- ZrSSe, ultrathin sheet, under an in-plane biaxial strain of -1.5%: HSE06@PBE ionization potential 6.24 eV
- ordered W0.5Mo0.5Se1.5Te0.5, ultrathin sheet, in-plane uniaxial ε = +1.5%, ⊥ shortest lattice translation: HSE06@PBE (remark: doubtful) ionization potential 5.43 eV
- InS, ultrathin sheet, under an in-plane biaxial strain of +1%: rSCAN ionization potential 6.01 eV
- Pt3S3Te2Se, ultrathin sheet, under an in-plane biaxial strain of -1%: hybrid DFT (HSE06) (remark: doubtful) ionization potential 5.44 eV
- ordered GaSe0.5S0.5, ultrathin sheet: MS2 (remark: doubtful) ionization potential 6.18 eV
- ZnH2O2, ultrathin sheet: rSCAN ionization potential 4.09 eV
- ordered GaTe0.25Se0.25S0.5, ultrathin sheet: DFT-LDA (remark: doubtful) ionization potential 5.79 eV
- ZrSn2S6, ultrathin sheet, in the TiSn2S6 lattice: HSE03 ionization potential 7.02 eV
- GeSc2Se4, ultrathin sheet, under an in-plane biaxial strain of +0.75%: rev-vdW-DF2 (remark: doubtful) ionization potential 5.20 eV
- ordered WSe1.75S0.25, ultrathin sheet: DFT (r2SCAN) (remark: doubtful) ionization potential 5.32 eV
- InTeI, ultrathin sheet, uniaxial strain ε_xx = +3%, x ∥ shortest lattice vector: PW91 ionization potential 6.27 eV
- Bi2Te3, ultrathin sheet, under an in-plane biaxial strain of +1%: DFT (PBE) ionization potential 5.49 eV
- Sb2AsPSe8, ultrathin sheet: HSE06@PBE ionization potential 5.64 eV
- Sb6STe8, sheet, +2.4% biaxial strain in its plane: HSE03 ionization potential 5.26 eV
- ordered W0.5Mo0.5S2, ultrathin sheet: DFT (PBE) ionization potential 5.84 eV
- SnZrTiS6, sheet: PW91 ionization potential 6.42 eV
- ordered Sn0.5Ge0.5Se, ultrathin sheet: rev-vdW-DF2 ionization potential 5.00 eV
- GaBCO, ultrathin sheet: hybrid DFT (HSE06) (remark: doubtful) ionization potential 6.85 eV
- ScTeCl, ultrathin sheet, in-plane uniaxial ε = +3.6%, ⊥ shortest lattice translation: DFT (PBE) ionization potential 6.89 eV
- ZrSnS4, sheet: DFT (PBEsol) ionization potential 6.52 eV
- GeBiSbTe4, sheet: DFT (r2SCAN) (remark: doubtful) ionization potential 5.34 eV
- GaTe, ultrathin sheet, under an in-plane biaxial strain of +1.5%: PBE+D4 ionization potential 5.26 eV
- Sn3S2Se4, sheet, +1.6% biaxial strain in its plane: PBEsol+SOC (remark: doubtful) ionization potential 6.09 eV
- Bi, ultrathin sheet: rev-vdW-DF2 ionization potential 4.29 eV
- W2TiS5Se, ultrathin sheet: DFT-LDA (remark: doubtful) ionization potential 6.17 eV
- WS2, ultrathin sheet: DFT (PBE) ionization potential 5.72 eV
- BiAsSeTe2, sheet, on the lattice of BiSbSeTe2: hybrid DFT (HSE06) ionization potential 5.50 eV
- ordered W0.5Mo0.5S1.5Se0.5, ultrathin sheet: DFT-LDA (remark: doubtful) ionization potential 6.13 eV
- Mo3S5Se, ultrathin sheet: hybrid DFT (HSE06) (remark: doubtful) ionization potential 6.07 eV
- Bi2SbAsSe3Te3, ultrathin sheet: DFT-LDA (remark: doubtful) ionization potential 5.68 eV
- HSnPO3, ultrathin sheet, in-plane uniaxial ε = +0.75%, ⊥ shortest lattice translation: DFT (PBEsol) ionization potential 6.07 eV
- ordered AlSe0.5S0.5, ultrathin sheet: PBE0@PBE (remark: doubtful) ionization potential 6.94 eV